{"formula": "w-CoO(0001) with a bridging OH density of 5.7 × 10¹⁴ cm⁻² (Co native oxide model)", "case": "inhibitor layer of acetylacetone (enol) (bound by Hacac + OH* → C5H7O2* + H2O), 1.40 nm² cell, 0.7 molecules per nm²", "xc": "r2SCAN+rVV10", "fractional surface coverage by the molecules' van der Waals spheres": 0.22, "widest opening diameter [Å]": 8.7, "mean molecular height above the surface, measured to the topmost atom [Å]": 3.5}
{"formula": "methylated a-SiO2 (SiOCH model) with 2.8 Si-CH3 and 1.4 OH per nm²", "case": "full inhibitor layer of butylphosphonic acid (bound by BuPO3H2 + OH* → PC4H10O3* + H2O), 1.45 nm² cell, 0.7 molecules per nm²", "xc": "r2SCAN+rVV10", "remark": "another form might fill its gaps; one patch of a glass that a learned potential made; the slab may have a lower form", "fractional surface coverage by the molecules' van der Waals spheres": 0.27, "widest opening diameter [Å]": 8.3, "mean molecular height above the surface, measured to the topmost atom [Å]": 2.3}
{"formula": "clean (110) surface of tungsten", "case": "inhibitor layer of trimethoxy(phenyl)silane (bound by SiPh(OMe)3 → SiC9H13O3* + ½ H2), 1.48 nm² cell, 0.7 molecules per nm²", "xc": "r2SCAN+rVV10", "fractional surface coverage by the molecules' van der Waals spheres": 0.41, "widest opening diameter [Å]": 5.3, "mean molecular height above the surface, measured to the topmost atom [Å]": 6.3}
{"formula": "clean (110) surface of molybdenum", "case": "inhibitor layer of acetone (bound by acetone → C3H5O* + ½ H2), 1.54 nm² cell, 0.7 molecules per nm²", "xc": "r2SCAN+rVV10", "fractional surface coverage by the molecules' van der Waals spheres": 0.16, "widest opening diameter [Å]": 9.6, "mean molecular height above the surface, measured to the topmost atom [Å]": 4.1}
{"formula": "a-Si3N4 with 4.3 NH2/nm² and 4.3 NH/nm²", "case": "inhibitor layer of 1-octanethiol (bound by OctSH + NH2* → C8H17S* + NH3), 1.16 nm² cell, 0.9 molecules per nm²", "xc": "r2SCAN+rVV10", "remark": "one patch of a glass that a learned potential made; the slab has a lower form; this layer may not form", "fractional surface coverage by the molecules' van der Waals spheres": 0.48, "widest opening diameter [Å]": 5.6, "mean molecular height above the surface, measured to the topmost atom [Å]": 4.4}
{"formula": "clean (111) surface of copper", "case": "inhibitor layer of (diethylamino)trimethylsilane (bound by SiMe3(NEt2) → SiC7H18N* + ½ H2), 1.48 nm² cell, 0.7 molecules per nm²", "xc": "r2SCAN+rVV10", "remark": "this layer may not form", "fractional surface coverage by the molecules' van der Waals spheres": 0.35, "widest opening diameter [Å]": 7.2, "mean molecular height above the surface, measured to the topmost atom [Å]": 6.6}
{"formula": "clean (0001) surface of ruthenium", "case": "inhibitor layer of pivalic acid (bound by tBuCOOH → C5H9O2* + ½ H2), 1.57 nm² cell, 0.6 molecules per nm²", "xc": "r2SCAN+rVV10", "fractional surface coverage by the molecules' van der Waals spheres": 0.19, "widest opening diameter [Å]": 8.8, "mean molecular height above the surface, measured to the topmost atom [Å]": 5.9}
{"formula": "bare (100) face of TiN", "case": "inhibitor layer of pyrrole (bound by pyrrole → C4H4N* + ½ H2), 1.78 nm² cell, 0.6 molecules per nm²", "xc": "r2SCAN+rVV10", "fractional surface coverage by the molecules' van der Waals spheres": 0.15, "widest opening diameter [Å]": 12.4, "mean molecular height above the surface, measured to the topmost atom [Å]": 3.3}